Simulation summary

DFT-r2SCAN gives θ-CuAl$_2$(001) (Al-terminated)/WC-type TaN(0001) (Ta-terminated) CSL interface with Co in place of Cu (lowest-energy site, one solute atom per 1.08 nm², 3:15 surface unit cell match, twist angle 15°, TaN strain 0.1% and -3.7%) (remark: an idealized interface, with no sites tried inside the TaN) a shortest Co–Al interatomic distance involving the solute of 2.34 angstrom, a shortest Co–Cu interatomic distance involving the solute of 2.38 angstrom and a V$_{Voronoi}$ of the Co solute of 11.7 Å³.